Computed values

With HISS + transition-state theory with a kT/h prefactor, we obtain for oxygen vacancy (V_O) close to the interface between amorphous Hf0.5Zr0.5O2 and amorphous SiO2 (1.2 Å into the amorphous Hf0.5Zr0.5O2 from interface 1, total charge +1, reaction: H in the O vacancy → the vacancy + H on a nearby anion) (remark: one path at one site in one model; not checked against measurements) a log10(kf/s⁻¹) with zero-point energy correction at 125 °C of -26.4, a log10(kf/s⁻¹) with zero-point energy correction at 400 °C of -10.1, a log10 of the reverse-reaction rate per second with zero-point vibrational energy correction, 125 °C of 6.8 and a log10 of the reverse-reaction rate per second with zero-point vibrational energy correction, 400 °C of 9.5.
Calculations on interstitial Cu in monoclinic gallium(III) oxide (charge state +1, free-carrier scattering neglected, defect concentration 1 × 10²⁰ cm⁻³) with r2SCAN + T-matrix and Boltzmann transport (remark: this method missed its lab check on dopants that give free carriers; the defect's scattering is probably a little low) yield a mode-averaged phonon-defect scattering rate at ν = 1.5 THz of 2.6 ns⁻¹, a mode-averaged phonon-defect scattering rate at ν = 2 THz of 51 ns⁻¹, a mode-averaged phonon-defect scattering rate at ν = 3 THz of 67 ns⁻¹, a mode-averaged phonon-defect scattering rate at ν = 4 THz of 72 ns⁻¹ and a mode-averaged phonon-defect scattering rate at ν = 6 THz of 79 ns⁻¹.
Calculations on (Sc, Nb)-codoped t-ZrO2 (P42/nmc) with dopants on 3.12% and 3.12% of cation sites, respectively (cell and ions relaxed to zero stress, single Zr30ScNbO64 SQS cell) with r2SCAN+rVV10 yield a Bader charge of Sc (average) of 2.14 e, a Bader charge of Zr (average) of 2.70 e, a Bader charge of Nb (average) of 2.84 e and a Bader charge of O (average) of -1.34 e.
With rev-vdW-DF2//r2SCAN+rVV10, we obtain for the reaction Mo(C6H6)2 → Mo(C6H6)* + C6H6* on clean (0001) surface of cobalt (lateral cell area: 0.84 nm²) (remark: r2SCAN+rVV10 missed its lab check on barriers; a higher saddle may lie on the way; a structure isn't fully relaxed; crowded by its periodic images; the saddle covers only part of the step) a ΔETS (vs. separated reactants) of -1.12 eV.
Calculations on InMe3 adsorbed on chlorinated rutile TiO2(110), with 2.6 terminal Cl and 2.6 bridging Cl per nm² (coverage 0.87 per nm², reacted: split into InCH3 (on Cl and O) and C2H6 (unbound), 2 In-C bonds opened and 1 C-C bond formed) with RPBE-D3//r2SCAN+rVV10 (remark: not checked against measurements; depends on the slab's thickness; other products may be lower) yield an adsorption energy of the reacted state relative to the gas-phase molecule (negative if exothermic) of -2.91 eV.
Calculations on a Zn atom (bonded to 4 O at 1.95 to 2.05 Å) (the higher in coupling of 2 such) in In-Ga-Zn oxide (amorphous, 1:1:2 metal atomic ratio) (defect-free quenched configuration #1) with r2SCAN with semicore states (remark: such values missed their lab check; a learned potential made the glass) yield a C_Q(⁶⁷Zn) of 16.2 MHz.
With r2SCAN+rVV10//rev-vdW-DF2, we obtain for CCHCH2CCCHCHC* → CHCCCH2CHC* + CHC* on Rh(211) (remark: the same calculation in rev-vdW-DF2 missed its lab check; the slab's lower magnetic state isn't used) an activation energy from the adsorbed reactant of 1.35 eV.
With RPBE//r2SCAN+rVV10, we obtain for the removal of one surface atom as SiBr(g) on initially bare Si0.5Ge0.5(100), with buckled dimers (p(2×2)), after adsorbing 3.3 Br per nm² (lateral cell area of 1.23 nm²) (remark: not checked against measurements; an upper bound; one random arrangement of the alloy) a ΔE_removal at the most favorable site found, with any ligands drawn from the surface of 3.87 eV.
With DFT (PBEsol), we obtain for Nd-doped layered hexagonal GaN (4.17% of cation sites, layers held flat) (cell and ions relaxed to zero stress, single Ga46Nd2N48 SQS cell) (remark: not checked against measurements) a relative energy with respect to the wurtzite phase of 438.8 meV per formula unit.
With r2SCAN-D4//PBE0-D3(BJ), we obtain for the gas-phase reaction Al(N(CH3)2)2(CH3) → Al(N(CH3)2)(CH3) + N(CH3)2 (remark: not checked against measurements) a molar reaction enthalpy at 298 K of 349.9 kJ mol⁻¹.
With RPBE, we obtain for the hcp Ru(0001) / 3 atomic planes of N-terminated rock-salt TiN(111) / fcc Rh(111) junction (listed from the bottom up, matched at 9:7:9 surface cells, strained by up to 1.4%, each crystal's close-packed rows turned from the last one's by 19° then 19°) (remark: the same calculation in r2SCAN missed its lab check; an idealized interface) an adhesion energy Wad between the bottom Ru and the TiN film of 2.31 J/m^2 and a Wad between the TiN and the upper Rh of 1.09 J/m^2.
Calculations on the fcc Cu(111) / 4 atomic planes of hcp Ru(0001) / fcc Cu(111) junction (listed from the bottom up, matched at 13:12:13 surface cells, strained by up to 1.8%, each crystal's close-packed rows turned from the last one's by 16° then 16°, the two leads aligned) with DFT (PBEsol) (remark: the same calculation in r2SCAN missed its lab check; an idealized interface) yield an adhesion energy per unit area between the Ru and the upper Cu of 3.53 J/m^2.
With PBEsol on HSE06 geometries, we obtain for a Sn vacancy defect in rutile tin dioxide (space group P42/mnm) (charge -3, spin 1/2, about C1 symmetry, nucleus: Sn with 6 O at 2.06 to 2.07 Å, 3.56 Å from the atom with the most spin) (remark: the isotropic part lacks core polarization) an a_iso(¹¹⁹Sn) of 32.5 MHz and an A_dip(¹¹⁹Sn) (A∥ = A_iso + 2A_dip) of -0.89 MHz.
With HSE06 on r2SCAN geometries, we obtain for 4H-SiC (P63mc) with As on 1.56% of the C sites (7.6×10²⁰ cm⁻³) (periodic array of neutral dopants, site beside 4 Si (hexagonal), at the undoped r2SCAN lattice, site symmetry 3m, no spin-orbit coupling) (remark: not checked against measurements; another form is close in energy, and other methods may prefer it) an electron–dopant coupling strength (RMS matrix element × cell volume, Δk = 1.18 Å⁻¹, 0.00 eV from the CB edge) of 130 eV Å³.
With transition-state theory on rev-vdW-DF2//r2SCAN+rVV10, we obtain for the reaction Ru(tmm)(CO)3 → Ru(tmm)(CO)2* + CO (Ru(tmm)(CO)3 = tricarbonyl(trimethylenemethane)ruthenium) at a full inhibitor layer of trimethoxy(propyl)silane (bound by Si(nPr)(OMe)3 + H* → SiC5H13O2* + CH4O; 2.3 per nm²), less one molecule per cell, on hydroxylated m-ZrO2(-111) slab carrying 4.5 bridging OH per nm² (in-plane cell area 1.33 nm², pressure of the gas 10 Pa) (remark: not checked against measurements; with estimated vibrations) an Arrhenius activation energy for reaction from the adsorbed state (250 °C) of 1.93 eV, a log10(k/s⁻¹) from the adsorbed state at 250 °C of -5.5 and a log10 of the reactive sticking coefficient at 250 °C of -14.7.
With r2SCAN on r2SCAN+rVV10 geometries, we obtain for a Hf atom (in Cl2Hf; bonded to 2 Cl, and to 2 O of the surface) of the adsorbed product of the step O-H* + O-HfCl3* → (O)2HfCl2* + HCl (earlier: HfCl4 binds at O-H and loses Cl as HCl) on hydroxylated m-HfO2(-111) slab with 2.3 singly coordinated and 2.3 bridge-bonded OH groups per nm² of surface (surface concentration Γ = 0.76 nm⁻²) (remark: the product may have lower forms) a Hf Bader charge (ground state) of 2.41 e, an atoms-in-molecules (AIM) charge on Hf with the core vacancy present and its charge counted of 2.50 e and a number of electrons gained by the adsorbate on core-hole formation from Bader analysis, which overestimates the charge transfer of 0.52.
Calculations on Ga on Zn's site next to interstitial O in InGaZnO4 (space group P2/m) (Ga and Zn ordered in rows, charge 0, spin 1/2, about C1 symmetry, nucleus: Ga with 5 O at 1.81 to 2.18 Å, 1.81 Å from the atom with the most spin) with r2SCAN on HSE06 geometries (remark: this charge is never the stable one; the isotropic part lacks core polarization; in a test radical the isotropic part was over 25% off the all-electron value) yield a gallium-69 contact hyperfine constant of -71.3 MHz and an axial hyperfine coupling constant b of ⁶⁹Ga (with A∥ = a + 2b) of -1.03 MHz.
With r2SCAN-D4/SMD//B3LYP-D4 with no outer waters, we obtain for the aqueous conversion of [CeF5(H2O)2]⁻ (pentagonal bipyramidal, singlet) to [CeF5]⁻ (trigonal bipyramidal, singlet) (balanced by liquid water) (remark: not checked against measurements) a ΔG° at 25 °C of 2.9 kJ mol⁻¹.
With r2SCAN meta-GGA, we obtain for an O atom (bonded to 3 In and 1 Zn; 3.41 Å from the defect) at interstitial H (charge +1; as a hydroxyl; nearest metals Zn at 2.4 Å, In at 2.5 Å, Ga at 2.6 Å, Ga at 2.9 Å and In at 2.9 Å) in In-Ga-Zn oxide (amorphous, 3:1:2 metal atomic ratio) (remark: not checked against measurements; a learned potential made the glass; includes a lasting rearrangement of the glass; without the cell's charged background, about 0.2 eV higher per unit of positive charge; with the core hole its sign may differ) an initial-state O 1s core-level shift (CLS) from the mean O binding energy in the defect-free film of 0.03 eV and an initial-state chemical shift of the O 1s XPS binding energy from the same atom's defect-free value of 0.08 eV.
Calculations on interstitial Au in tungsten disilicide (space group I4/mmm) with RPBE on r2SCAN geometries (remark: not checked against measurements; may not be converged with the cell's size) yield a heat of solution of Au from bulk gold of 6.16 eV.
Calculations on randomly distributed O interstitials in iridium (space group Fm-3m) (N_defects/N_sites = 12.0/100) with LDA on PBEsol geometries yield a DOS at EF of 0.95 states/(eV atom).
With ωB97M-V/C-PCM//B3LYP-D4, we obtain for the aqueous-phase reaction of H2O with SiH2(OH)-SiF3 (Si cluster model) that breaks the Si-Si bond (in pure water, 3 extra waters treated explicitly, associative pathway other than the most favorable one found) (remark: this method missed its lab check; the vibrations don't confirm a saddle) a free energy of activation ΔG_act (25 °C, max. rise from reactants or any prior minimum) of 61.8 kJ mol⁻¹.
Calculations on interstitial C in alpha-quartz SiO2 (space group P3221) (in its lowest form at each charge) with HSE06 hybrid DFT (remark: not checked against measurements) yield a relaxation volume of the defect with charge -1, electron chemical potential at the VBM of 4.5 Å^3 and a trace of the relaxation volume tensor for q = -1, EF at the CBM of -12.3 Å^3.
Calculations on MoCl5/Mo5Si3(110) (Si-terminated) with rev-vdW-DF2 yield a change in zero-point energy upon adsorption of 0.04 eV, a Bader net charge Q_ads of -1.64 e, a ΔWF on adsorption, 1.01 nm² per adsorbate of 0.52 eV and a maximum harmonic vibrational wavenumber of the adsorbate of 341 1/cm.
Calculations on a free pair of neutral vanadium and cesium atoms (lowest electronic state found, classical scattering, repulsive part of the potential, vs. center-of-mass energy) with scalar-relativistic PBE0 (remark: not checked against measurements) yield a diffusion cross section at 100 eV of 4.76 Å², a diffusion cross section at 300 eV of 2.90 Å², a diffusion cross section at 1000 eV of 1.50 Å² and a diffusion cross section at 3000 eV of 0.774 Å².
With r2SCAN meta-GGA, we obtain for Cu on a lattice site in tungsten (space group Im-3m) a q_Bader(Cu) of -0.23 e, a local magnetic moment on Cu of 0.0 μB, an Ω_rel of -2.7 Å^3 and a shortest Cu-W interatomic distance of 2.75 Å.
With r2SCAN+rVV10, we obtain for Sc-alloyed AlN in the layered hexagonal phase (layers held flat, 50% Sc on cation sites, ordered in full columns along c) (supercell of Al24Sc24N48, σij = 0 for all components) an a lattice parameter of 3.487 Å and a lattice parameter c of 4.380 Å.
With BEEF-vdW on rescaled rev-vdW-DF2 geometries, we obtain for one Hf atom filling a monovacancy 2.2 Å beneath the Ti(0001) surface (remark: the same calculation in rev-vdW-DF2 missed its lab check on pure metals; magnetic, but relaxed without spin; reference state: magnetic, but relaxed without spin) an impurity segregation energy, E(this site) − E(same site type 4.5 Å deep) of 0.07 eV.
With r2SCAN on r2SCAN+rVV10 geometries, we obtain for the reaction Si-O + H2O → Si-OH + H-O of one molecule with one Si-O bond in amorphous SiO2 with one OH group to six Si (modelled as Si36O75H6) (at one 1.61 Å bond picked as typical, with the attacked Si bonded to 4 O, and the leaving O to 2 Si at an angle of 171° to the bond) (remark: the same calculation in r2SCAN+rVV10 missed its lab check on reaction energies; the glass is a bond-switching model) an energy of the product minus that of the free molecule plus the empty glass of 0.04 eV.
Calculations on the ionizing collision of an electron with a free CuHF molecule producing CuF + H⁺ + 2e with ωB97M-V//ωB97X-D3(BJ) (remark: not checked against measurements) yield a thermochemical onset at 0 K of 15.35 eV.
With ωB97M-V//ωB97X-D3(BJ), we obtain for the gas-phase dissociative ionization e⁻ + ZnMe(SH) → ZnMe⁺ + SH + 2 e⁻ (remark: not checked against measurements) a thermochemical onset at 0 K of 10.97 eV.
Calculations on aqueous [Ce(H2PO4)(H2O)7]²⁺ (square antiprismatic, doublet, ligand bound by 1 phosphoryl O, protonated at phosphoryl O ×2; ligand, in any protonation state: phosphate) with ωB97M-V/SMD//B3LYP-D4 with no outer waters yield an orbital energy of the HOMO of -9.189 eV, an ε_LUMO (orbital may be diffuse) of 0.209 eV, a Gibbs energy of solvation in a continuum solvent of -1154.5 kJ mol⁻¹ and a μ (center-of-mass origin) of 30.79 D.